Computed values

Task: estimate the r2SCAN+rVV10 result for CF2 adsorbate on a bare germanium (100) substrate, p(2×2) buckled-dimer surface (coverage 0.78 per nm², intact).
Answer: d_min(C_ads-Ge_surf) 2.03 Å and maximum adsorption-induced C–F bond length change 0.046 Å